Computed values

formula	case	theory	remark	result
amorphous SiO₂ with 4.1 OH/nm²	reaction O-H* + Ir(MeCp)(chd) → O-Ir(MeCp)(chd·H)* (Ir(MeCp)(chd) = (1,3-cyclohexadiene)(methylcyclopentadienyl)iridium) at a full inhibitor layer of (dimethylamino)trimethylsilane (bound by SiMe3(NMe2) + H* → SiC3H9* + C2H7N; 2.8 per nm²), 1.45 nm² cell	r2SCAN+rVV10	not checked against measurements; from a constrained structure, not a true saddle; one patch of a glass that a learned potential made; the slab has a lower form	ETS relative to the separated reactants 4.93 eV; activation barrier from the adsorbed state 5.56 eV; ΔETS, inhibited minus uninhibited surface, each at its best site 5.00 eV
H-terminated Si(110) (one H per top-layer Si atom)	reaction RuCp2 → Ru(C5H5)* + C5H5* (opening one of the surface's Si-Si bonds; RuCp2 = bis(cyclopentadienyl)ruthenium), 1.25 nm² cell, gas at 10 Pa	transition-state theory on optB88-vdW//r2SCAN+rVV10	r2SCAN+rVV10 missed its lab check on sticking probabilities; from a constrained structure, not a true saddle; the product isn't quite the equation's; with estimated vibrations	log10 of the net rate per site in s⁻¹ at 150 °C, ignoring competing reactions -30.7; log10 of the net rate per site in s⁻¹ at 250 °C, ignoring competing reactions -24.6; log10 of the net rate per site in s⁻¹ at 350 °C, ignoring competing reactions -20.5; log10 of the net rate per site in s⁻¹ at 450 °C, ignoring competing reactions -17.5
amorphous HfO₂ with 6.7 OH/nm²	reaction Si3H8 → SiH2(SiH3)* + SiH3*, 1.19 nm² cell, gas at 10 Pa	transition-state theory on r2SCAN+rVV10	this method missed its lab check on sticking probabilities; a higher saddle may lie on the way; a lower path may exist; one patch of a glass that a learned potential made; other bonds change too; the product can fall back, so it assumes a further step that takes 1 s; with estimated vibrations	log10 of the net rate per site in s⁻¹ at 150 °C, ignoring competing reactions -8.8; log10 of the net rate per site in s⁻¹ at 250 °C, ignoring competing reactions -10.0; log10 of the net rate per site in s⁻¹ at 350 °C, ignoring competing reactions -10.8; log10 of the net rate per site in s⁻¹ at 450 °C, ignoring competing reactions -11.3
amorphous InGaZnO₄ with 6.9 OH/nm²	reaction O-H* + Ru(dmbd)(CO)3 → O-Ru(CO)3(dmbd·H)* (Ru(dmbd)(CO)3 = tricarbonyl(2,3-dimethylbutadiene)ruthenium), 1.16 nm² cell, gas at 10 Pa	transition-state theory on optB88-vdW//r2SCAN+rVV10	r2SCAN+rVV10 missed its lab check on sticking probabilities; a lower path may exist; one patch of a glass that a learned potential made; the product can fall back, so it assumes a further step that takes 1 s; the slab has a lower form; with estimated vibrations	log10 of the net rate per site in s⁻¹ at 150 °C, ignoring competing reactions -16.4; log10 of the net rate per site in s⁻¹ at 250 °C, ignoring competing reactions -16.2; log10 of the net rate per site in s⁻¹ at 350 °C, ignoring competing reactions -16.1; log10 of the net rate per site in s⁻¹ at 450 °C, ignoring competing reactions -16.0
bare Mo(110)	reaction C3H9Si* → CH3* + C2H6Si* at a full inhibitor layer of (diethylamino)trimethylsilane (bound by SiMe3(NEt2) → C4H10N* + SiC3H9*; 1.3 per nm²), 1.54 nm² cell	transition-state theory on r2SCAN+rVV10	this method missed its lab check on layers' densities and losses; with estimated vibrations	Ea(forward, 250 °C) in the Arrhenius rate law 0.45 eV; log10 A_fwd (pre-exponential in s⁻¹, T = 250 °C) 13.1; log10 of the forward rate constant in s⁻¹ at 250 °C 8.7; log10(forward TOF / s⁻¹) at 250 °C, without the back reaction 8.7
pristine W(110)	reaction MoO2(acac)2 → C10H13MoO6* + H* (by C-H scission; MoO2(acac)2 = bis(acetylacetonato)dioxomolybdenum) at a full inhibitor layer of aniline (bound by aniline → C6H6N* + ½ H2; 2.7 per nm²), less one molecule per cell,, 1.48 nm² cell	r2SCAN+rVV10	-	TS bond length of the reacting C–H pair 1.43 angstrom; TS bond length of the reacting H–W pair 1.87 angstrom; TS bond length of the reacting C–W pair 2.38 angstrom
OH-terminated disordered RuO₂ layer on Ru(0001) at 3.8 OH/nm², modelling native ruthenium oxide	reaction Ru(tmm)(CO)3 → Ru(tmm)(CO)2* + CO (Ru(tmm)(CO)3 = tricarbonyl(trimethylenemethane)ruthenium) at a full inhibitor layer of pyridine (bound by pyridine → pyridine*; 1.9 per nm²), less one molecule per cell,, 1.57 nm² cell, gas at 10 Pa	transition-state theory on r2SCAN+rVV10	not checked against measurements; from a constrained structure, not a true saddle; one patch of a glass that a learned potential made; the products lie above the transition state; with estimated vibrations	log10(ν / s⁻¹) of the reaction out of the adsorbed state at 250 °C 13.4; base-10 logarithm of the reactive sticking coefficient, 250 °C -4.6
bare Si-Co-Si-terminated CoSi₂(111) surface	reaction Hf(NMe2)4 → C8H23HfN4* + H* (by C-H scission; Hf(NMe2)4 = tetrakis(dimethylamido)hafnium) at a full inhibitor layer of butanethiol (bound by BuSH → C4H9S* + H*; 3.6 per nm²), less one molecule per cell,, 1.10 nm² cell, gas at 10 Pa	transition-state theory on r2SCAN+rVV10	not checked against measurements; other bonds change too; with estimated vibrations	log10 of the reverse rate constant in s⁻¹ at 250 °C 7.4
amorphous Al2O3 with 7.2 OH per nm², carrying the product of Mo(MeCp)(CO)2(NO) → Mo(MeCp)(CO)(NO)* + CO	H2 adsorbed, 1.11 nm² cell	ωB97M-V//r2SCAN+rVV10	not checked against measurements; one patch of a glass that a learned potential made; the slab has a lower form	non-dissociative adsorption energy (negative if bound) -0.14 eV
pristine Cu(110)	MoCl5 adsorbed on a full inhibitor layer of aniline (bound by aniline → C6H6N* + ½ H2; 3.7 per nm²), less one molecule per cell,, 1.08 nm² cell	r2SCAN+rVV10	-	minimum interatomic distance between Cl of the adsorbed molecule and Cu of the substrate surface 2.21 angstrom; smallest separation between an Mo atom of the molecule and an N atom of an inhibitor 1.98 angstrom; precursor Mo height relative to the top of the undisturbed layer (highest heavy atom) -1.7 angstrom; adsorbate net charge from Bader analysis -1.09 e
amorphous MoO₃ surface bearing 4.1 OH groups per square nanometer, a model of the native oxide on Mo metal	reaction Mo(MeCp)(CO)2(NO) → Mo(CO)2(NO)* + MeCp* (Mo(MeCp)(CO)2(NO) = dicarbonyl(methylcyclopentadienyl)(nitrosyl)molybdenum), 1.46 nm² cell, gas at 10 Pa	transition-state theory on optB88-vdW//r2SCAN+rVV10	r2SCAN+rVV10 missed its lab check on sticking probabilities; a lower path may exist; a structure isn't fully relaxed; one patch of a glass that a learned potential made; the saddle may be that of another motion; with estimated vibrations	log10 of the rate constant from the adsorbed state in s⁻¹ at 250 °C -9.8
native cobalt oxide, modelled as wurtzite CoO(0001) with 5.7 bridging OH/nm²	reaction Ru(tmm)(CO)3 → Ru(tmm)(CO)2* + CO (Ru(tmm)(CO)3 = tricarbonyl(trimethylenemethane)ruthenium) at a full inhibitor layer of butanethiol (bound by BuSH + OH* → C4H9S* + H2O; 5.7 per nm²), less one molecule per cell,, 1.40 nm² cell, gas at 10 Pa	transition-state theory on optB88-vdW//r2SCAN+rVV10	not checked against measurements; a higher saddle may lie on the way; other bonds change too; this method nearly closes the oxide's gap; with estimated vibrations	log10 of the net rate per site in s⁻¹ at 150 °C, ignoring competing reactions -33.0; log10 of the net rate per site in s⁻¹ at 250 °C, ignoring competing reactions -26.8; log10 of the net rate per site in s⁻¹ at 350 °C, ignoring competing reactions -22.6
bare Ru(0001)	bis(acetylacetonato)dicarbonylruthenium adsorbed on a full inhibitor layer of butanethiol (bound by BuSH → C4H9S* + ½ H2; 5.7 per nm²), 1.57 nm² cell	transition-state theory on r2SCAN+rVV10	not checked against measurements; with estimated vibrations	log10 of the rate constant for non-dissociative desorption in s⁻¹ at 150 °C 12.7
clean TiN(100)	reaction Ru(cymene)(chd) → Ru(chd)* + cymene* (Ru(cymene)(chd) = (1,3-cyclohexadiene)(p-cymene)ruthenium) at a full inhibitor layer of acetic acid (bound by AcOH → C2H3O2* + ½ H2; 5.6 per nm²), less one molecule per cell,, 1.78 nm² cell, gas at 10 Pa	transition-state theory on optB88-vdW//r2SCAN+rVV10	not checked against measurements; from a constrained structure, not a true saddle; the final products' energy is unknown; with estimated vibrations	log10 of the net rate per site in s⁻¹ at 150 °C, ignoring competing reactions -48.1; log10 of the net rate per site in s⁻¹ at 250 °C, ignoring competing reactions -39.3; log10 of the net rate per site in s⁻¹ at 350 °C, ignoring competing reactions -33.4
wurtzite-phase ZnO(0001) hydroxylated to a coverage of 5.6 bridge-bonded OH per nm²	reaction MoCl5 → MoCl4* + Cl* at a full inhibitor layer of (dimethylamino)trimethylsilane (bound by SiMe3(NMe2) + H* → SiC3H9* + C2H7N; 2.8 per nm²), 1.44 nm² cell, gas at 10 Pa	transition-state theory on HSE06-D3(BJ)//r2SCAN+rVV10	not checked against measurements; from a constrained structure, not a true saddle; its electronic state is in doubt; the polar slab has an unscreened field; the top may be a constrained point on the way into the layer; with estimated vibrations	log10 of the rate constant from the adsorbed state in s⁻¹ at 400 °C 7.4
amorphous WO3 with 4.1 OH per nm² (a model of tungsten's native oxide)	HfCl4 adsorbed on a full inhibitor layer of 3-hexyne (bound by hexyne + H* → C6H11*; 2.7 per nm²), less one molecule per cell,, 1.46 nm² cell	rev-vdW-DF2//r2SCAN+rVV10	not checked against measurements; one patch of a glass that a learned potential made; the adsorbed precursor has a lower state, perhaps behind a barrier	non-dissociative adsorption energy (negative if bound) -0.73 eV
distorted cubic TaN(100), bare	reaction [C2H6N]* + HfCl4 → Cl* + [C2H6N]HfCl3 at a full inhibitor layer of bis(dimethylamino)dimethylsilane (bound by SiMe2(NMe2)2 → SiC4H12N* + C2H6N*; 1.3 per nm²), 1.54 nm² cell	r2SCAN+rVV10	not checked against measurements; its electronic state is in doubt; the ideal slab's distortion is peculiar to this cell	energy of the separated products relative to the separated reactants -0.36 eV
AlN(0001) with a mixed 3:1 NH₂:NH₃ termination, one group on every top Al atom	reaction N-H* + MoO2Br2 → N-MoO2Br* + HBr, 1.00 nm² cell	optB88-vdW//r2SCAN+rVV10	not checked against measurements; the polar slab has an unscreened field	ΔE_rxn (separated reactants → separated products, surface annealed) -0.23 eV
amorphous Si₃N₄, surface groups: 4.3 NH₂/nm² + 4.3 NH/nm²	HfCl4 adsorbed on a full inhibitor layer of pinacolborane (bound by HBpin + H* → BC6H12O2* + H2; 1.7 per nm²), less one molecule per cell,, 1.16 nm² cell	r2SCAN+rVV10	one patch of a glass that a learned potential made; the slab has a lower form	minimum interatomic distance between Cl of the adsorbed molecule and H of the substrate surface 2.19 angstrom; minimum interatomic distance between Hf of the adsorbed molecule and N of the substrate surface 2.39 angstrom; precursor Hf height relative to the top of the undisturbed layer (highest heavy atom) -2.2 angstrom; adsorbate net charge from Bader analysis -0.15 e
Cu2O(100) with 5.6 bridging OH per nm² (a model of copper's native oxide), carrying the product of O-H* + Ru(EtCp)(NC4H4) → O-Ru(EtCp)* + pyrrole	reaction Ru(EtCp)* + H2 → RuH(EtCp)* + H* (with that H on an atom that held the fragment), 1.43 nm² cell, gas at 10 Pa	transition-state theory on optB88-vdW//r2SCAN+rVV10	not checked against measurements; a lower path may exist; the precursor's own reaction is doubtful; the product can fall back, so it assumes a further step that takes 1 s; with estimated vibrations	log10 of the net rate per site in s⁻¹ at 150 °C, ignoring competing reactions -19.2; log10 of the net rate per site in s⁻¹ at 250 °C, ignoring competing reactions -17.5; log10 of the net rate per site in s⁻¹ at 350 °C, ignoring competing reactions -16.3; log10 of the net rate per site in s⁻¹ at 450 °C, ignoring competing reactions -15.5